Computed values

| Compound | Space group | System | Method | Phonon frequency below which 50% of the heat is carried for a grain size of 100 nm [cm-1] | Phonon frequency below which 90% of the heat is carried for a grain size of 100 nm [cm-1] |
|---|---|---|---|---|---|
| tetragonal ZnIrTaO6 | P4_2nm, No. 102 | 300 K | r²SCAN | 74 | 215 |
| rhombohedral ordered Cd0.5Zn0.5Se | R3m, No. 160 | 300 K | r²SCAN+rVV10 | 48 | 106 |
| monoclinic Ca2TiSn2O8 | C2/m, No. 12 | 600 K | r²SCAN | 74 | 227 |
| orthorhombic CdSeO4 | Pmn2_1, No. 31 | 300 K | r²SCAN | 55 | 131 |
| orthorhombic Ge2ON2 | Cmc2_1, No. 36 | 600 K | r²SCAN | 107 | 244 |
| Cd2Ge2AsP3 | C2 | at 600 K | r²SCAN | 48 | 129 |
| rhombohedral ScSiSe3 | R-3, No. 148 | 600 K | r²SCAN+rVV10 | 55 | 109 |
| orthorhombic La3SiN4F | Pnma, No. 62 | 300 K | r²SCAN | 63 | 324 |
| rhombohedral Sr3Gd4O9 | R3, No. 146 | 300 K | r²SCAN | 50 | 172 |
| Ba2B2O5 | P-1 | at 300 K | r²SCAN | 42 | 149 |
| tetragonal BaCu4TiO(PO4)4 | P42_12, No. 90 | 300 K | r²SCAN | 63 | 263 |
| SrCd2Sb2 | P-3m1 | at 300 K | r²SCAN+rVV10 | 38 | 103 |
| monoclinic CaTa2O3(PO4)2 | C2/c, No. 15 | 300 K | r²SCAN | 71 | 295 |
| triclinic MgV5O12 | P1, No. 1 | 300 K | r²SCAN+U | 71 | 293 |
| tetragonal ordered Sr0.25Ca0.75Se | P4/mmm, No. 123 | 600 K | r²SCAN+rVV10 | 85 | 132 |
| Cu3Nb2O8 | P-1 | at 300 K | r²SCAN | 65 | 258 |